Calculated properties

- CSn3 (P-4m2, No. 115): PBEsol density of states within about 0.2 eV of the Fermi energy 0.358 states/eV per atom, mean magnitude of the group velocity on the Fermi surface 8.165 10⁵ m/s